DFT results

Crystal & Symmetry & System & Theory & Remark & Result \\
\hline
tetragonal Ag₅Pt₃(110) slab & P4/mmm & 4.0 Å film & DFT-PBEsol & - & work function Φ 5.09 eV \\
hexagonal GaHf₄GeC₂ & P6̄m2 & Cl dopant on a C site, 1 in 8 & DFT-HSE06 & - & DOS within ~0.4 eV of EF 0.287 states/eV per atom \\
monoclinic ordered Al₀.₆₂₅In₀.₁₂₅Ga₀.₂₅Te₀.₂₅Se₀.₇₅ & Pm & - & rev-vdW-DF2 & - & atomic volume 26.9 Å³ per atom \\
tetragonal Al₅Pd₂Zr(100) slab & I4/mmm & 10.2 Å film & BEEF-vdW & - & work function Φ 4.65 eV \\
Ta₂S & - & nanosheet & DFT-r2SCAN & - & length of lattice vector a 3.317 Å; geometric thickness (center to center of the outermost atoms) 6.929 Å \\
monoclinic ordered Ge₀.₂Si₀.₈C & C2 & neutral C-site vacancy (site 3 of 3), 40-atom cell, from the pure elements & rev-vdW-DF2 & doubtful: it includes the strain energy of another functional's geometry & formation energy 2.96 eV \\
Rb2UO4 & I4/mmm & neutral U vacancy, 35-atom cell & PBEsol+SOC & doubtful: the moment doesn't fit the electron count, so bands are partly filled on this k-mesh & total magnetic moment per cell 2.363 μB; largest local spin magnetic moment μ_spin 0.794 μB; largest magnitude of the atomic orbital moment μL 0.004 μB \\
cubic AlFeMnW(110) slab & F4̄3m & 10.3 Å film & DFT (LDA) & doubtful & work function Φ 5.09 eV \\